Computed values

triclinic AlGaIn2SbP3 (#1) by HISS+SOC (remark: doubtful: it includes the strain energy of another functional's geometry) -> E_mix (ref. In2GaAlP4 and In2GaAlSb4, both I-4) 39.89 meV per atom